{"compound": "rhombohedral In₂NP(112̄0) surface", "space_group": "R3m, no. 160", "system": "7.6 Å thick film", "method": "PBEsol", "mean nearest-neighbour distance [Å]": 2.217, "slab thickness between the outermost nuclei [Å]": 6.881, "shortest interatomic distance [Å]": 2.084}
{"compound": "tetragonal KNi₂Se₂(1 0 0) surface", "space_group": "I4/mmm, no. 139", "system": "5.8 Å thick film", "method": "r2SCAN", "mean nearest-neighbour distance [Å]": 2.476, "slab thickness between the outermost nuclei [Å]": 4.410, "shortest interatomic distance [Å]": 2.220}
{"compound": "HfZr2N3", "space_group": "Immm", "system": "(001) surface, 19.4 Å film", "method": "PBE", "mean nearest-neighbour distance [Å]": 2.236, "slab thickness between the outermost nuclei [Å]": 17.58, "shortest interatomic distance [Å]": 2.151}
{"compound": "trigonal SSeZr", "space_group": "P3m1, no. 156", "system": "free-standing 2D crystal, 3 monolayers", "method": "PBE+D3(BJ)", "mean nearest-neighbour distance [Å]": 2.597, "distance between the outermost atomic planes [Å]": 14.85, "average layer spacing d_avg [Å]": 5.897}
{"compound": "M-type LuO₄Ta(0 1 0) surface", "system": "16.3 Å thick film", "method": "PBE", "mean nearest-neighbour distance [Å]": 1.950, "slab thickness between the outermost nuclei [Å]": 15.58, "shortest interatomic distance [Å]": 1.870}
{"compound": "tetragonal AuLa₂Zn(1 1 0) surface", "space_group": "P4/mmm, no. 123", "system": "10.7 Å thick film", "method": "PBE", "mean nearest-neighbour distance [Å]": 3.134, "slab thickness between the outermost nuclei [Å]": 8.030, "shortest interatomic distance [Å]": 3.086}
{"compound": "orthorhombic Ge₃Pd₂Pt₄(0 1 0) surface", "space_group": "Amm2, no. 38", "system": "17.3 Å thick film", "method": "PBE", "mean nearest-neighbour distance [Å]": 2.514, "slab thickness between the outermost nuclei [Å]": 15.70, "shortest interatomic distance [Å]": 2.401}
{"compound": "In", "space_group": "Im-3m", "system": "(111) surface, 18.7 Å film", "method": "PBE", "mean nearest-neighbour distance [Å]": 3.223, "slab thickness between the outermost nuclei [Å]": 16.99, "shortest interatomic distance [Å]": 3.155}